{"formula": "CdZn₃LaNaP₄", "sg": "No. 6", "xc": "DFT (PBEsol)", "mean electron mass [m_e]": 0.31}
{"formula": "ZrHfCl₈", "sg": "No. 3", "xc": "PBE+D3(BJ)", "remark": "doubtful", "mean electron mass [m_e]": 6.99}
{"formula": "TiSiCO₆", "sg": "No. 3", "xc": "DFT (PBE)", "mean electron mass [m_e]": 2.57}
{"formula": "SnZrBa₂O₆", "sg": "No. 123", "xc": "r2SCAN meta-GGA", "mean electron mass [m_e]": 0.40}
{"formula": "BiNaSO", "sg": "No. 109", "xc": "r2SCAN meta-GGA", "mean electron mass [m_e]": 0.37}
{"formula": "Zn₂Ge₂As₃P", "sg": "No. 5", "xc": "DFT (PBE)", "remark": "doubtful: the gap is so narrow that the bands may be inverted", "mean electron mass [m_e]": 0.02}
{"formula": "BiScSb₂Te₆", "sg": "No. 6", "xc": "PBE+D3(BJ)", "mean electron mass [m_e]": 0.29}
{"formula": "Cu6In3AlGa2O12", "sg": "P-31m", "xc": "BLYP", "mean electron mass [m_e]": 0.42}
{"formula": "W4Se7S", "sg": "R3m", "case": "sheet, 2 layers", "xc": "DFT-LDA", "mean electron mass [m_e]": 0.44}
{"formula": "V₈CaSrNa₄O₂₄", "sg": "No. 89", "xc": "DFT (PBEsol)", "remark": "doubtful", "mean electron mass [m_e]": 3.71}
{"formula": "SnSi₃O₈", "sg": "No. 71", "xc": "r2SCAN meta-GGA", "mean electron mass [m_e]": 0.36}
{"formula": "Ti₃SrBa₂O₉", "sg": "No. 164", "xc": "DFT (PBEsol)", "mean electron mass [m_e]": 0.56}
{"formula": "Y2Al5InN8", "sg": "R-3m", "xc": "DFT (PBE)", "mean electron mass [m_e]": 0.43}
{"formula": "Ca₃Zn₆As₃BiP₂", "sg": "No. 157", "xc": "optB88-vdW", "mean electron mass [m_e]": 0.13}
{"formula": "InY₇O₁₂", "sg": "No. 6", "xc": "r2SCAN meta-GGA", "mean electron mass [m_e]": 0.88}
{"formula": "orthorhombic silicon diphosphide", "sg": "No. 55", "xc": "GLLB-SC", "mean electron mass [m_e]": 0.33}